Calculated properties

Q: What does r²SCAN+rVV10 give for a shorted thin-film capacitor of wurtzite-structured Al0.75Sc0.25N(0001) with Zr-terminated ZrN(111) as top and bottom electrodes (thickness = 8 cation planes, lower-concentration cation in ordered zigzag chains, misfit strain applied to the rock-salt ZrN electrodes, abrupt interfaces and a single domain assumed) (remark: not checked against measurements; a band edge is near the Fermi level in r2SCAN+rVV10, so carriers may spill into the film)?
A: The out-of-plane polarization in the film's middle as a share of the bulk's is 104 %.

Task: estimate the r²SCAN+rVV10 result for the short-circuited Ir(110)/Pca2_1-Hf0.5Zr0.5O2(001)/Ir(110) heterostructure (single-domain ordered-alloy film of 8 cation layers, abrupt interfaces, fcc-Ir coherently strained to the film, cubic fluorite as the polarization reference) (remark: not checked against measurements).
Answer: out-of-plane polarization in the film's middle as a share of the bulk's 106 %

Q: What does r²SCAN+rVV10 give for a short-circuited Co(0001)/wurtzite AlN(0001)/Co(0001) capacitor (8 cation planes thick, hcp Co strained to fit the film, abrupt single-domain model) (remark: not checked against measurements; an electrode reconstructed)?
A: The out-of-plane polarization in the film's middle as a share of the bulk's is 100 %.

Q: What does r²SCAN+rVV10 give for a shorted capacitor of polar (Pca21) Hf0.5Zr0.5O2 (001) between Mo(110) electrodes (8 cation planes thick, ordered alloy, bcc Mo strained to fit the film, abrupt single-domain model, polarization counted from cubic fluorite, with 1/2 F added for each outermost cation at its top interface, polarized away from the top interface) (remark: not checked against measurements)?
A: The out-of-plane polarization in the film's middle as a share of the bulk's is 104 %.

Q: What does r²SCAN+rVV10 give for a shorted capacitor of polar (Pca21) Hf0.5Zr0.5O2 (001) between W(110) electrodes (8 cation planes thick, ordered alloy, bcc W strained to fit the film, abrupt single-domain model, polarization counted from cubic fluorite, with Nb in place of all the outermost cations and 1/2 O added for each outermost cation at its top interface, polarized toward the top interface) (remark: not checked against measurements)?
A: The out-of-plane polarization in the film's middle as a share of the bulk's is 101 %.

Task: estimate the r²SCAN+rVV10 result for a zero-bias junction of FE Hf0.5Zr0.5O2(001) (Pca2_1) with Ti-terminated TiN(111) on both sides (t = 8 cation layers, ordered alloy, B1 TiN strain-matched to the film, abrupt monodomain model, P = 0 for cubic fluorite, 1/2 excess O per outermost cation at the top interface, P pointing from top to bottom) (remark: not checked against measurements; the film became distorted at an interface).
Answer: out-of-plane polarization in the film's middle as a share of the bulk's 94 %

Q: What does r²SCAN+rVV10 give for a wurtzite Al0.67Sc0.33N(0001) capacitor with short-circuited Mo(110) electrodes (abrupt-interface single-domain slab with 10 cation planes, minority cations forming ordered zigzag chains, film lattice imposed in plane on bcc Mo) (remark: not checked against measurements)?
A: The out-of-plane polarization in the film's middle as a share of the bulk's is 102 %.

Task: estimate the r²SCAN+rVV10 result for a wurtzite AlN(0001) capacitor with short-circuited Ir(111) electrodes (monodomain ferroelectric 8 cation layers thick, fcc Ir constrained to its in-plane lattice, abrupt interfaces) (remark: not checked against measurements).
Answer: out-of-plane polarization in the film's middle as a share of the bulk's 100 %

Task: estimate the r²SCAN+rVV10 result for a shorted thin-film capacitor of wurtzite-structured Al0.67Sc0.33N(0001) with Ir-terminated IrAl(001) as top and bottom electrodes (8 cation monolayers, alloy ordered with zigzag chains of the minor cation, misfit taken up by straining the CsCl-type IrAl, atomically abrupt interfaces, no domain walls) (remark: not checked against measurements; the electrode is strained by up to 5.7%).
Answer: out-of-plane polarization in the film's middle as a share of the bulk's 97 %

Q: What does r²SCAN+rVV10 give for the short-circuited Pd(111)/Pca2_1-ZrO2(001)/Pd(111) heterostructure (8 cation layers thick, fcc Pd strained to match the film, abrupt interfaces, single domain, polarization referenced to cubic fluorite) (remark: not checked against measurements; the electrode is strained by up to 5.9%)?
A: The out-of-plane polarization in the film's middle as a share of the bulk's is 112 %.

Task: estimate the r²SCAN+rVV10 result for FE ZrO2(111) (Pca2_1) between (111)-oriented molybdenum plates with no voltage across them (6 cation monolayers, bcc molybdenum epitaxially strained to the film, atomically sharp interfaces, single domain, P measured from cubic fluorite) (remark: not checked against measurements; the electrode is strained by up to 6.8%).
Answer: out-of-plane polarization in the film's middle as a share of the bulk's 119 %

Task: estimate the r²SCAN+rVV10 result for a shorted capacitor of tetragonal (P4mm) PbTiO3 (001) between Pt(001) electrodes (25 cation planes thick, ending in TiO2, fcc Pt strained to fit the film, abrupt single-domain model) (remark: not checked against measurements).
Answer: out-of-plane polarization in the film's middle as a share of the bulk's 97 %

Task: estimate the r²SCAN+rVV10 result for a shorted Hf0.5Zr0.5O2-based FeCAP (Pca21 phase, (001) orientation) with CoSi2(001) electrodes terminated by silicon (t = 10 cation layers, ordered alloy, fluorite CoSi2 strain-matched to the film, abrupt monodomain model, P = 0 for cubic fluorite) (remark: not checked against measurements; the electrode is strained by up to 5.1%).
Answer: out-of-plane polarization in the film's middle as a share of the bulk's 101 %

Q: What does r²SCAN+rVV10 give for the short-circuited Ru(0001)/Pca2_1-HfO2(111)/Ru(0001) heterostructure (6 cation layers thick, hcp Ru strained to match the film, abrupt interfaces, single domain, polarization relative to cubic fluorite) (remark: not checked against measurements)?
A: The out-of-plane polarization in the film's middle as a share of the bulk's is 108 %.

Task: estimate the r²SCAN+rVV10 result for a wurtzite Al0.67Sc0.33N(0001) capacitor with short-circuited Pt(111) electrodes (8 cation planes thick, ordered alloy with zigzag chains of the rarer cation, fcc Pt strained to fit the film, abrupt single-domain model, with 1/3 H added for each outermost cation at its top interface, polarized toward the top interface) (remark: not checked against measurements).
Answer: out-of-plane polarization in the film's middle as a share of the bulk's 101 %

Task: estimate the r²SCAN+rVV10 result for a wurtzite AlN(0001) capacitor with short-circuited Ni(110) electrodes (monodomain ferroelectric 8 cation layers thick, fcc Ni constrained to its in-plane lattice, abrupt interfaces) (remark: not checked against measurements).
Answer: out-of-plane polarization in the film's middle as a share of the bulk's 99 %

Q: What does r²SCAN+rVV10 give for a shorted capacitor of wurtzite GaN (0001) between N-ended WN(0001) electrodes (8 cation planes thick, NiAs-type WN strained to fit the film, abrupt single-domain model) (remark: not checked against measurements; an electrode reconstructed)?
A: The out-of-plane polarization in the film's middle as a share of the bulk's is 100 %.

Task: estimate the r²SCAN+rVV10 result for the short-circuited Ru(0001)/Pca2_1-Hf0.5Zr0.5O2(111)/Ru(0001) heterostructure (6 cation planes thick, ordered alloy, at +1% biaxial strain, hcp Ru strained to fit the film, abrupt single-domain model, polarization counted from cubic fluorite) (remark: not checked against measurements).
Answer: out-of-plane polarization in the film's middle as a share of the bulk's 110 %

Q: What does r²SCAN+rVV10 give for a short-circuited Ru(0001)/wurtzite AlN(0001)/Ru(0001) capacitor (12 cation planes thick, hcp Ru strained to fit the film, abrupt single-domain model) (remark: not checked against measurements)?
A: The out-of-plane polarization in the film's middle as a share of the bulk's is 100 %.

Q: What does r²SCAN+rVV10 give for a shorted thin-film capacitor of wurtzite-structured ZnO(0001) with N-terminated TaN(111) as top and bottom electrodes (8 cation layers, mismatch taken up by straining the rock-salt TaN, abrupt interfaces, no domain walls) (remark: not checked against measurements; an electrode reconstructed; carriers spilled into the film in r2SCAN+rVV10, so barriers and fields reflect a pinned band edge, not the interface)?
A: The out-of-plane polarization in the film's middle as a share of the bulk's is 102 %.

Task: estimate the r²SCAN+rVV10 result for the short-circuited W(110)/Pca2_1-ZrO2(001)/W(110) heterostructure (8 cation monolayers, bcc tungsten epitaxially strained to the film, atomically sharp interfaces, single domain, P measured from cubic fluorite) (remark: not checked against measurements).
Answer: out-of-plane polarization in the film's middle as a share of the bulk's 105 %

Q: What does r²SCAN+rVV10 give for FE Hf0.5Zr0.5O2(001) (Pca2_1) between (001)-oriented rhodium plates with no voltage across them (single-domain ordered-alloy film of 8 cation layers, abrupt interfaces, fcc-Rh coherently strained to the film, cubic fluorite as the polarization reference) (remark: not checked against measurements; the electrode is strained by up to 6.2%; an electrode reconstructed)?
A: The out-of-plane polarization in the film's middle as a share of the bulk's is 112 %.

Q: What does r²SCAN+rVV10 give for a shorted thin-film capacitor of wurtzite-structured Al0.67Sc0.33N(0001) with N-terminated ZrN(111) as top and bottom electrodes (thickness = 8 cation planes, lower-concentration cation in ordered zigzag chains, misfit strain applied to the rock-salt ZrN electrodes, abrupt interfaces and a single domain assumed) (remark: not checked against measurements; an electrode reconstructed)?
A: The out-of-plane polarization in the film's middle as a share of the bulk's is 96 %.

Task: estimate the r²SCAN+rVV10 result for a shorted thin-film capacitor of wurtzite-structured Al0.67Sc0.33N(0001) with Ti-terminated TiN(111) as top and bottom electrodes (thickness = 16 cation planes, lower-concentration cation in ordered zigzag chains, misfit strain applied to the rock-salt TiN electrodes, abrupt interfaces and a single domain assumed) (remark: not checked against measurements; the electrode is strained by up to 5.6%).
Answer: out-of-plane polarization in the film's middle as a share of the bulk's 103 %